* O vacancy with added 2 H near the interface of HfO2 on Si(001), 0.3 Å into the amorphous HfO2 from interface 1, the upper (001) face of Si against HfO2: HSE06 (remark: one site in one model; not checked against measurements) E_bind(2 H) referenced to free atoms, positive for binding, q = +1 for both initial and final states 4.54 eV
* V_O + 2H near the interface of a-Al₂O₃ on bixbyite In₂O₃(001), site in bixbyite In₂O₃, depth 2.4 Å, origin at interface 1: HSE06 (remark: one site in one model; not checked against measurements) E_bind(2 H) referenced to free atoms, positive for binding, q = +2 for both initial and final states 5.23 eV, E_bind(2 H) referenced to free atoms, positive for binding, q = 0 for both initial and final states 3.98 eV, binding energy (positive if bound) relative to 2 free H atoms (Fermi level at the CBM of bixbyite In2O3) 5.23 eV
* vacant O site with 2 additional H near the a-SiO₂/a-InGaZnO₄ interface (model #2), a-SiO₂ side of interface 2, d = 1.8 Å: HSE06 (remark: one site in one model; the passivant doesn't stay bonded at the defect; its depth differs with its charge; not checked against measurements) total detachment energy of 2 H to free atoms, Fermi level at the valence band edge of amorphous InGaZnO₄ 9.65 eV, E_B (positive = exothermic binding) from 2 atomic H, midgap E_F in a-InGaZnO₄ 7.03 eV
* near-interfacial V_O defect containing 2 added H atoms, a-Al₂O₃ on a-InGaZnO₄, a-Al₂O₃ side of interface 2, d = 1.4 Å: HISS (remark: one site in one model; a nearby site is lower; a lower state of another sort isn't counted; a lower structure may be missing; not checked against measurements) E_bind(2 H) referenced to free atoms, positive for binding, q = +2 for both initial and final states 5.69 eV, total binding energy with respect to 2 isolated H atoms (positive = stable), Fermi level at the a-InGaZnO₄ conduction band edge 5.69 eV
* near-interfacial V_O defect containing 2 added H atoms, a-HfO₂ on a-InGaZn₄O₇, a-InGaZn₄O₇ side of interface 2, d = 0.9 Å: HSE06 (remark: one site in one model; not checked against measurements) E_bind(2 H) referenced to free atoms, positive for binding, q = 0 for both initial and final states 4.16 eV
* an O vacancy with added 2 H near the interface of amorphous HfO2 on amorphous InGa3Zn2O8, 0.2 Å into the amorphous HfO2 from interface 1: r2SCAN (remark: one site in one model; includes a wider rearrangement of the stack; a lower structure may be missing; the passivant doesn't stay bonded at the defect; not checked against measurements) total detachment energy of 2 H to free atoms, Fermi level at the valence band edge of amorphous InGa₃Zn₂O₈ 9.25 eV, E_B (positive = exothermic binding) from 2 atomic H, midgap E_F in a-InGa₃Zn₂O₈ 7.54 eV, total binding energy with respect to 2 isolated H atoms (positive = stable), Fermi level at the a-InGa₃Zn₂O₈ conduction band edge 5.84 eV
* near-interfacial V_O defect containing 2 added H atoms, a-Al₂O₃ on a-SiO₂, a-Al₂O₃ side of interface 1, d = 0.6 Å: r2SCAN (remark: one site in one model; a lower structure may be missing; the passivant doesn't stay bonded at the defect; includes a wider rearrangement of the stack; an unsure charge correction; its depth differs with its charge; not checked against measurements) total detachment energy of 2 H to free atoms, Fermi level at the valence band edge of amorphous Al₂O₃ 7.75 eV
* near-interfacial V_O defect containing 2 added H atoms, a-Al₂O₃ on a-InGa₃Zn₂O₈, a-Al₂O₃ side of interface 1, d = 5.2 Å: HISS (remark: one site in one model; a lower structure may be missing; not checked against measurements) E_bind(2 H) referenced to free atoms, positive for binding, q = +2 for both initial and final states 5.97 eV, total binding energy with respect to 2 isolated H atoms (positive = stable), Fermi level at the a-InGa₃Zn₂O₈ conduction band edge 5.97 eV
* near-interfacial V_O defect containing 2 added H atoms, a-Al₂O₃ on a-In₃GaZn₂O₈, a-Al₂O₃ side of interface 1, d = 0.4 Å: HISS (remark: one site in one model; a lower structure may be missing; not checked against measurements) E_bind(2 H) referenced to free atoms, positive for binding, q = +2 for both initial and final states 4.27 eV
* Si vacancy with added 2 H near the interface of Si3N4 on Si(001), 3.8 Å deep in Si, measured from interface 1: r2SCAN (remark: one site in one model; not checked against measurements) E_bind(2 H) referenced to free atoms, positive for binding, q = +1 for both initial and final states 5.98 eV
* an O vacancy with added 2 H near the interface of amorphous Al2O3 on amorphous InGaZn4O7, 0.2 Å into the amorphous Al2O3 from interface 1: r2SCAN (remark: one site in one model; a nearby site is lower; a lower state of another sort isn't counted; not checked against measurements) E_bind(2 H) referenced to free atoms, positive for binding, q = +1 for both initial and final states 3.70 eV
* near-interfacial V_O defect containing 2 added H atoms, a-HfO₂ on a-In₂O₃, a-In₂O₃ side of interface 1, d = 6.5 Å: r2SCAN (remark: one site in one model; a lower structure may be missing; includes a wider rearrangement of the stack; not checked against measurements) E_bind(2 H) referenced to free atoms, positive for binding, q = +2 for both initial and final states 5.54 eV